Simulation summary

LiMoIn₂₆P₂₆ in R3m was studied in r2SCAN+rVV10, where its incompressibility equals 67 GPa.
Nb₃Pd₂Pt₆Au in C2/m was studied in r²SCAN, where its incompressibility equals 235 GPa.